At the HSE06 level, a neutral Cr-on-Ru antisite (site 1 of 5) in CrRu5 [Cm] (36-atom cell, Cr-rich) (remark: doubtful: it includes the strain energy of another functional's geometry) shows a formation energy E_f of 1.83 eV.
At the HISS level, a (001)-oriented surface of alpha-LiAlSi₂O₆ (4.9 Å film) shows an electron affinity (EA) of 2.55 eV.
At the HSE06 level, orthorhombic Pt₄Se₃SO₁₆ [Imm2, no. 44] shows a mean S–neighbor distance (2 nearest neighbors) of 1.496 Å.
At the PBEsol level, a (101̄0)-oriented surface of trigonal ordered Sn₀.₂₅Si₀.₂₅Ge₀.₅ [P3̄m1, no. 164] (7.1 Å film, hydrogen-capped) shows an ionization potential (IP) of 4.47 eV.
According to TASK, a film, in (0001) orientation, of IrZn₂Ge (about 8 Å thick (on the ordered crystal's own axes)) (remark: doubtful) has a work function of 3.52 eV.
According to HSE06, ZnGa2SiAs4 [I-42m] has a formation energy per atom of -0.37 eV atom⁻¹.
At the PBEsol level, a (112̄0)-oriented surface of trigonal Li₂UN₂ [P3̄m1, no. 164] (5.2 Å film) shows a density of states within about 0.2 eV of the Fermi energy of 0.890 states/eV per atom, a spin polarization ratio near the Fermi energy of 79.39 % and a largest on-site spin moment of 0.765 μ_B.
At the HSE06 level, a (001)-oriented surface of orthorhombic Ti₃CN₂ [Cmcm, no. 63] (8.5 Å film) shows a work function of 2.97 eV.
According to rMGGAC, the (110) surface of Sr2Ca2Mg [I4/mmm] (14.7 Å film) has a theoretical E_g of 0.00 eV.
According to HSE06, a (100)-oriented surface of tetragonal Cd₄FeOSe₄ [I4̄, no. 82] (4.5 Å film) has a largest on-site spin moment of 3.863 μ_B.
At the HISS level, the (110) surface of Pd2AuBi [Fm-3m] (9.3 Å film) shows a theoretical E_g of 0.00 eV.
At the r2SCAN level, IrPd8 [I4/mmm] shows a density of states within about 0.2 eV of the Fermi energy of 1.925 states/eV per atom.
At the r2SCAN level, trigonal Zn₆S₅Se [P31m, no. 157] shows an a-axis length of 6.647 Å and a lattice constant c of 6.298 Å.
At the r2SCAN level, trigonal Y₂RhZn₆ [P3̄m1, no. 164] shows a cell volume per atom of 17.4 Å³/atom.
According to r2SCAN, monoclinic Ru₆CuIr₂Co₆ [Cm, no. 8] (remark: not the ground state) has a density of states within about 0.4 eV of the Fermi energy of 1.124 states/eV per atom, a spin polarization ratio near the Fermi energy of -14.36 % and a largest on-site spin moment of 1.859 μ_B.
According to r2SCAN, a (100)-oriented surface of tetragonal MgLaPdSi₂ [I4̄m2, no. 119] (6.3 Å film) has an average distance from each atom to its closest neighbor of 2.589 Å, a vertical distance between the film's topmost and bottommost nuclei of 4.535 Å and a shortest interatomic contact of 2.344 Å.
According to PBEsol, trigonal TaWN [P31m, no. 157] has a density of states within about 0.4 eV of the Fermi energy of 0.486 states/eV per atom.
At the PBEsol level, Sr on the K site in cubic perovskite KTaO₃ (7.14% Sr) shows a theoretical largest energy gap near the Fermi level of 2.221 eV and a theoretical E_LUMO − E_HOMO of 0.000 eV. As measured, undoped KTaO3 (perovskite, Pm-3m) has a band gap of 3.6 eV.
At the PBEsol level, a neutral O interstitial in BaMoSbO6 [P312] (27-atom cell, from the pure elements) shows a formation energy E_f of -0.62 eV.
According to rMS-RPBEl, C on the N site in tetragonal LaN₂ [I4/mmm, no. 139] (6.25% C) has a density of states within about 0.4 eV of the Fermi energy of 0.540 states/eV per atom.
According to HSE06, orthorhombic ordered Sr₀.₅Ca₀.₅Se₀.₅S₁.₅ [Aem2, no. 39] has a theoretical E_g of 1.92 eV.
According to PBEsol, a (112̄0)-oriented surface of trigonal ordered In₀.₂₅Al₀.₇₅As₀.₇₅Sb₀.₂₅ [P3m1, no. 156] (4.2 Å film) has an electron affinity (EA) of 3.75 eV.
According to LDA, a neutral Si vacancy defect (next to 8 Mo and 2 P) in monoclinic Mo₁₀Si₅P [C2, no. 5] (32-atom cell, from the pure elements) (remark: doubtful: it includes the strain energy of another functional's geometry) has a formation energy E_f of 1.80 eV.
According to r2SCAN, Nb2MoWPt2Al10 [Fmm2] has a cell volume per atom of 15.3 Å³/atom.
According to HSE06, the neutral Sb self-interstitial in monoclinic ordered InAs₀.₂₅Sb₀.₇₅ [Pm, no. 6] (32-atom cell, from the pure elements) (remark: doubtful: it includes the strain energy of another functional's geometry) has a formation energy E_f of 2.27 eV.
At the r²SCAN+D3(BJ) level, Mn on the Ge site in tetragonal GeS₂ [P4₂/nmc, no. 137] (1 in 8) (remark: doubtful) shows an extinction coefficient κ (λ = 589 nm) of 0.173 and an extinction coefficient κ (λ = 193 nm) of 1.930.
According to r2SCAN, a (110)-oriented surface of cubic Cs₂MnCl₆ [Fm3̄m, no. 225] (3.6 Å film) has an ionization potential (IP) of 6.93 eV.
At the HISS level, a (110)-oriented surface of cubic MgRuNiGa [F4̄3m, no. 216] (4.2 Å film) shows a theoretical E_g of 0.00 eV.
According to r2SCAN, As substituting for P in La3Rh9P2 [P-3m1] (1 in 4) has a density of states within about 0.4 eV of the Fermi energy of 0.603 states/eV per atom.
According to PBEsol, a neutral Sc vacancy defect (13-fold site) in rhombohedral Sc₃Ge₂ [R3̄, no. 148] (30-atom cell, Sc-rich) has a formation energy E_f of 2.77 eV.
According to r2SCAN, monoclinic ordered Mg₂Si₀.₂₅Ge₀.₇₅O₄ [Pm, no. 6] has a cell volume per atom of 10.7 Å³/atom.
According to r2SCAN, KAlSeTe [I212121] has a m_h* (harmonic average over directions) of 0.669 mₑ, a polycrystalline shear modulus in the Voigt-Reuss-Hill approximation of 9.72 GPa, an isotropic Young's modulus in the Voigt–Reuss–Hill (VRH) scheme of 25.79 GPa, a Poisson's ratio (Hill) of 0.326, a longitudinal wave velocity of the polycrystalline aggregate of 3.300 km s⁻¹ and an aggregate shear-wave velocity V_S of 1.676 km s⁻¹.